{"formula": "VFe2Ni3", "sg": "P4/mmm, tetragonal", "xc": "MACE-MPA-0 (machine-learned potential)", "Hill shear modulus [GPa]": 92.93, "VRH-averaged elastic modulus E [GPa]": 241.2, "second-order elastic constant C11 [GPa]": 328.6, "second-order elastic constant C12 [GPa]": 97.80, "second-order elastic constant C13 [GPa]": 146.0, "second-order elastic constant C33 [GPa]": 363.1}